{"formula": "Al(dmap)Cl2 adsorbed on Al-terminated NiAl(100)", "case": "dmap: 1-dimethylamino-2-propoxide", "xc": "rev-vdW-DF2", "ΔE_ZPE upon adsorption [eV]": 0.01, "total net Bader charge summed over the adsorbate atoms [e]": -1.45, "ΔWF on adsorption, 1.49 nm² per adsorbate [eV]": -1.32, "harmonic ν_max of the adsorbate [cm-1]": 3060}
{"formula": "EI fragmentation of gaseous Cr(C6H6) to Cr⁺ (Cr(C6H6) + e⁻ → Cr⁺ + C6H6 + 2e⁻)", "xc": "ωB97M-V//ωB97X-D3(BJ)", "remark": "not checked against measurements", "thermochemical reaction threshold ΔE(0 K) [eV]": 6.82}
{"formula": "Ir(100) surface carrying 0.9 adsorbed chlorine atoms per nm², with no termination before adsorption", "case": "reaction Cl(g) → Cl(surface), 1.18 nm² cell", "xc": "RPBE//r²SCAN+rVV10", "remark": "r2SCAN+rVV10 missed its lab check", "mean energy of reaction for building up this coverage from zero [eV]": -2.91}
{"formula": "NbSi2", "sg": "P6222, hexagonal", "case": "vacancy-assisted Sc migration, on Nb's site, paired with a vacancy of Nb", "xc": "RPBE on r²SCAN geometries", "remark": "not checked against measurements; an upper bound; activation energies built on it missed their lab check", "diffusion barrier along [001] [eV]": 4.66, "upper bound on the barrier to 3D long-range migration, E_m [eV]": 4.73, "highest saddle-point energy for solute jumps, relative to the most stable solute–vacancy pair [eV]": 4.66}
{"formula": "SiCl4 adsorbed on Ni(111)", "xc": "optB88-vdW//rev-vdW-DF2", "remark": "the same calculation in rev-vdW-DF2 missed its lab check", "adsorbate binding energy (negative = attractive) [eV]": -0.57, "ΔE_f (vs. HCl(g), SiH4(g), H2(g)) [eV]": -3.83}
{"formula": "monoclinic HfO2", "sg": "P21/c", "case": "Ca on Hf's site next to W on Hf's site, charge -1, spin 1/2, about C1 symmetry, nucleus: Ca with 7 O at 2.20 to 2.41 Å, part of the defect, 3.28 Å from the atom with the most spin", "xc": "PBEsol on HSE06 geometries", "remark": "the isotropic part lacks core polarization", "⁴³Ca Fermi-contact hyperfine constant [MHz]": -2.51, "anisotropic ⁴³Ca hyperfine constant b (A∥ = a + 2b) [MHz]": -0.30}
{"formula": "Al3Zr", "sg": "I4/mmm", "case": "interstitial O next to a vacancy of Al, vacancy on the 4d Al site, D023 structure", "xc": "DFT (r2SCAN)", "ΔV_rel, 200-site supercell [Å³]": 5.7, "distance from the point-defect atom to the closest aluminum atom [Å]": 1.90, "separation between the O defect and the vacancy center [Å]": 2.24, "Q_Bader(O), defect atom [e]": -1.86}
{"formula": "gaseous Ru(acac)", "case": "name: (acetylacetonato)ruthenium", "xc": "binary-encounter-Bethe (BEB) theory on G0W0 levels//ωB97X-D3(BJ)", "remark": "not checked against measurements; a ground state's spin is unsure", "σ_max (total electron-impact ionization) [Å²]": 25.3, "E(σ_max) for electron-impact ionization [eV]": 74}
{"formula": "cubic Y2O3", "case": "Fe_Y defect, on the Y site with 6 O neighbours at a mean 2.28 Å, net spin 5 μB at charge 0 and 4 μB at charge -1", "xc": "DD-r²SCAN", "remark": "such barriers missed their lab check, and real ones can be far lower", "classical thermal barrier for electron capture from the 1D configuration-coordinate model, starting charge state 0 [eV]": 0.41, "Marcus activation energy for electron capture by the defect in charge state 0 [eV]": 0.35}
{"formula": "amorphous GeS2", "case": "one H2O molecule, at one cell's lowest site, centred 2.37 Å from the nearest atom of the undisturbed glass, closest contact O to Ge 2.00 Å", "xc": "rev-vdW-DF2 on r²SCAN+rVV10 geometries", "remark": "not checked against measurements; a learned potential made the glass; bonds of the glass change", "E(host + dissolved gas) − E(host) − E(free gas) [eV]": -0.51}
{"formula": "WH3F3 + SiH4 → WH4F2 + SiH3F (gas-phase ligand exchange)", "xc": "ωB97X-D3(BJ)", "molar reaction entropy Δ_rS at T = 298 K and p = 1 bar [J/(mol K)]": 5.9, "ΔZPE of reaction [kJ/mol]": 8.0}
{"formula": "amorphous form of Ga2O3", "case": "Ga atom (bonded to 4 O; 2.66 Å from the defect) at interstitial H (charge -1; as H on metal; nearest metals Ga at 1.6 Å, Ga at 2.0 Å, Ga at 2.7 Å, Ga at 2.9 Å and Ga at 2.9 Å)", "xc": "DFT (r2SCAN)", "remark": "not checked against measurements; a learned potential made the glass; usually not the lowest form at this charge; without the cell's charged background, about 0.2 eV higher per unit of positive charge; with the core hole its sign may differ", "initial-state chemical shift of the Ga 1s binding energy from its mean in the defect-free film [eV]": -0.27, "initial-state ΔBE(Ga 1s) vs. the same atom without the defect [eV]": -0.21}